Q: What does r²SCAN+D3 give for Mo3SeF24 [Fm-3m]?
A: The cell volume per atom is 17.9 Å³/atom.

Q: What does r²SCAN+U give for Co2Mn4O11 [C2/c]?
A: The shear modulus μ is 149 GPa and the Young's modulus E is 368 GPa.

Task: estimate the r²SCAN result for BiTa5N4 [P-6m2].
Answer: cell volume per atom 13.4 Å³/atom

Q: What does HSE06 give for In3AlF6 [Immm]?
A: The calculated minimum vertical gap between the valence and conduction bands is 3.94 eV.

Task: estimate the r²SCAN+rVV10 result for In2Mo2N3 [P-6m2].
Answer: magnetic moment per atom 0.00 μB per atom

Task: estimate the r²SCAN result for a (100)-oriented AuVO3 surface [Pbcm].
Answer: IP 5.74 eV

Q: What does r²SCAN give for MoCrAl3Si [C2]?
A: The cell volume per atom is 14.4 Å³/atom.

Q: What does r²SCAN give for CsV4C4 [Cmmm]?
A: The cell volume per atom is 15.6 Å³/atom.

Task: estimate the HSE06 result for Ba4SiTe2 [I-42d].
Answer: calculated minimum vertical gap between the valence and conduction bands 1.02 eV and calculated Eg (with SOC) 1.00 eV

Q: What does r²SCAN+rVV10 give for K2MgGeS4 [Fddd]?
A: The weighted surface energy γ̄ (Wulff shape) is 0.29 J/m², the proportion of the equilibrium particle surface occupied by the dominant facet type is 51 %, the flatness of the equilibrium crystal shape is 1.13, the Wulff shape elongation is 2.86, the Wulff crystal sphericity is 0.80 and the formation energy of a 5 nm nanoparticle is -1.156 eV atom⁻¹.

Q: What does PBEsol give for Ni6CuZnN2 [Pm-3m]?
A: The enthalpy of formation is -0.14 eV atom⁻¹.

Task: estimate the the Bethe-Salpeter equation (on r²SCAN's bands) result for PdHf15O32 [P1] (gap: HSE06).
Answer: lowest singlet exciton binding energy from the Bethe–Salpeter equation 1.501 eV and exciton singlet–triplet splitting 388.1 meV

Q: What does r²SCAN give for Zr8C3N2 [C2/m]?
A: The calculated band-gap energy is 0.00 eV.

Task: estimate the r²SCAN+rVV10 result for CaAl2Se4 [P-3m1].
Answer: ρ 3.79 g/cm^3, energy above the convex hull of competing phases 93 meV/atom and cohesive energy 4.24 eV atom⁻¹

Task: estimate the r²SCAN+rVV10, averaged at 300 K result for GaAlAs2O8 [P-1].
Answer: average hole effective mass 4.46 m₀

Task: estimate the r²SCAN+rVV10 result for NaSrBiO3 [P21/c].
Answer: magnetic moment per atom 0.00 μB per atom